formula & space group & functional & remark & min. optical phonon freq. at Γ (imag. as negative) [cm-1] \\
\hline
monoclinic AgCu5 & P2/m, No. 10 & MACE-MPA-0 (machine-learned potential) & - & 67.79 \\
MgHg2ZnTe4 & P-4m2 & PET-MAD-S 1.6+D3(BJ) (machine-learned potential) & - & 21.17 \\
monoclinic ordered MnSi0.5Ge0.5 & P21, No. 4 & DFT (PBEsol) & - & 154.6 \\
tetragonal NbMoGa6 & P4/mmm, No. 123 & MACE-MPA-0 (machine-learned potential) & - & 78.13 \\
orthorhombic La3ScAl5Ga6 & F222, No. 22 & MACE-MPA-0 (machine-learned potential) & - & 53.55 \\
CuInSi2O6 & R3 & MACE-MPA-0 (machine-learned potential) & - & 99.67 \\
orthorhombic UPt & Cmcm, No. 63 & DFT (PBEsol) & doubtful: a label or description may not fit the structure that was computed & 65.21 \\
FeRu2Rh & I-4m2 & DFT (PBEsol) & not the ground state & 145.0 \\